Computed values

## HfNi2Si2 (I4/mmm), -2.4% biaxial strain in the (001) plane
PBE results
strain normal to the (001) plane: 2.520 %

## CaCl2, sheet, +3% uniaxial strain in its plane, at right angles to a shortest lattice vector
HSE06@PBE results
ionization potential: 9.11 eV

## SiC (P-6m2)
GFN1-xTB (tight binding) results
density of states within about 0.2 eV of the Fermi level: 0.404 states/eV per atom
mean Fermi velocity: 5.699 10⁵ m/s
energy relative to the R3m structure: 1355 meV/atom

## Ca2MnFeSi2 (P-4m2), +2.25% shear strain between [001] and [100]
PBEsol results
net moment: 0.51 μB per atom